Calculated properties

HSE06 gives CoNiW2As4 (P-3m1, #164) a calculated energy band gap of 0.0 eV.
In the lab, TiS2 (P-3m1) shows an optical gap of 0.7 eV (C6, 298 K, Ti1+xS2, x near 0). HSE06+D3(BJ) gives 1T-titanium disulfide (P-3m1, #164) a calculated energy band gap of 0.4 eV.
SCAN+rVV10 gives Ti2Cr2CN (Imma) a calculated energy band gap of 0.0 eV.
HSE03 gives Cu2Zn3 (P-3m1, #164) a calculated energy band gap of 0.0 eV.
WC gives RbAu2PSe4 (I222) a calculated energy band gap of 0.7 eV.
HSE06 predicts that Ca4TeSe3 (R-3m, #166) has a calculated energy band gap of 2.3 eV.
HSE06 gives CdZnSn2O6 (R3, #146) a calculated energy band gap of 3.1 eV.
OFR2 gives Cu3In2Ge (P6/mmm, #191) a calculated energy band gap of 0.0 eV.
HSE06+D3(BJ) gives VReS3Te (P3m1, #156) a calculated energy band gap of 0.0 eV.
DD-RSH-CAM gives InAl3Sb2P2 (P3m1, #156) (+0.5% axial strain in the [1-100] direction) a calculated energy band gap of 0.8 eV.
r²SCAN+SOC predicts that Al4NP2Sb (P-4m2, #115) (biaxial ε∥ = +0.8%, (110) plane) has a calculated energy band gap of 0.5 eV.
r²SCANh predicts that CdBeSe2 (I-42d, #122) (at the lattice parameters of MgBeSe2) has a calculated energy band gap of 3.1 eV.